Simulation summary

The (100) surface of monoclinic Lu2O3 [C2/m] (17.9 Å film) was studied in HSE06, where its mean NN distance equals 2.179 Å, its distance between the top and bottom atomic planes of the slab equals 16.99 Å and its shortest interatomic distance equals 2.124 Å.
An Au_Zn center in Ca-Zn-Al compound Ca2Zn3Al [P63/mmc] (1 in 18) was studied in r2SCAN, where its substitution energy E_sub equals -1.02 eV.
SiBiTe3 [P-31m] was studied in rev-vdW-DF2, where its mh* (harmonic average over directions) equals 0.328 m0.
A Pt_Ni center in magnesium nickel silicide MgNiSi3 [C2/m] (1 in 10) was studied in PBEsol, where its cell length a equals 3.756 Å, its cell parameter along the b axis equals 21.36 Å, its cell length c equals 3.828 Å, its mean dopant–neighbour distance over the 5 closest atoms equals 2.382 Å and its lattice volume change on a per-atom basis equals 1.190 %.
Within rVV10, a Mn_Sb center (site 3 of 3) in hexagonal Sb2Te [P-3m1] (1 in 24) is found to have an electronic density of states near the Fermi level (within about 0.4 eV) of 0.264 states/eV per atom, a spin polarization P close to the Fermi level of 13.86 %, a M_tot per cell of 4.119 Bohr magnetons and a largest local spin magnetic moment μ_spin of 3.975 Bohr magnetons.
Within PBEsol, the (10-10) facet of La-Pt-Ni-Sn compound La3Pt2NiSn3 [P-62m] (13.1 Å film) is found to have a surface energy γ of 1.20 J/m2.
PbSnLa2Cs2F12 [P3] was studied in rSCAN, where its electron band mass equals 0.91 m0.
Within HSEsol, the (001) facet of RhAsP [P21/c] (11.0 Å film) is found to have a calculated E_gap of 0.00 eV.
the molybdenum cobalt silicide MoCoSi [Pnma] was studied in HSE06, where its calculated E_gap equals 0.00 eV.
The (010) surface of Ba3Pd2Cu2 [C2/m] (4.4 Å film) was studied in HISS, where its electronic density of states near the Fermi level (within about 0.2 eV) equals 0.454 states/eV per atom.
Within PET-MAD-S 1.6 (machine-learned potential), Bi4Sc4Te3Se [I4mm] is found to have a cell volume per atom of 26.8 Å³ per atom.
In3Al2P4As [Imm2] was studied in HISS, where its calculated E_gap equals 2.32 eV.
A S_Se center in cadmium zinc selenide CdZnSe2 [I-42d] (1 in 16) was studied in r2SCAN, where its substitution energy E_sub equals -0.17 eV.
The (010) facet of Al2In3N3P2 [Cm] (3.6 Å film) was studied in PBEsol, where its E_vac − E_VBM equals 5.57 eV.
A V_Ta⁰ center in Ta-W-Mo compound TaWMo2 [P4/mmm] (32-atom cell) was studied in PBEsol, where its electronic density of states near the Fermi level (within about 0.4 eV) equals 0.640 states/eV per atom.
A Mn_Fe⁰ center (next to 2 Mn and 6 Si) in manganese iron silicide MnFeSi [P3m1] (36-atom cell, from the pure elements) was studied in r2SCAN (remark: not the ground state; doubtful), where its formation energy E_f equals -0.18 eV.
The (010) surface of Sc3AsTe [P21/m] (5.9 Å film) was studied in r2SCAN, where its calculated E_gap equals 0.00 eV.
Within PBEsol, a Pd_Sn center in stannite SnZnCu2S4 (1 in 4) is found to have a calculated E_LUMO − E_HOMO of 0.000 eV.
Within HSE06, Cr4Ga [I4/m] is found to have a calculated E_gap of 0.00 eV.
A V_Ta⁰ center (site 1 of 3) in Ta-Ru-Cu compound Ta5Ru6Cu [Immm] (24-atom cell, from the pure elements) was studied in r2SCAN, where its formation energy E_f equals 2.12 eV.
Within HSE06, a N_Br⁰ center in Ba2CN2BrI [Cm] (28-atom cell) (remark: doubtful) is found to have a largest local spin magnetic moment μ_spin of 1.810 Bohr magnetons.
Within PBEsol, a Cl_O center (site 2 of 5) in K2MgH4Cr2O10 [P-1] (1 in 20) is found to have a M_tot per cell of 1 Bohr magnetons and a largest local spin magnetic moment μ_spin of 0.685 Bohr magnetons.
the calcium tungsten nitride Ca3W2N6 [I4/mmm] was studied in r2SCAN, where its cell length a equals 3.885 Å, its cell length c equals 19.68 Å, its density ρ equals 6.397 g/cc, its mean NN distance equals 2.045 Å and its shortest interatomic distance equals 1.806 Å.
Within HSE06, Ag2HgGeSTe3 [Cm] is found to have a calculated E_gap of 0.76 eV.